DFT results

Compound, Method, Remark, Bond dissociation energy at 0 K [eV]
cleavage of the CoF2–OH bond in gas-phase CoF2(OH), r²SCAN-D4//ωB97X-D3(BJ), not checked against measurements, 2.72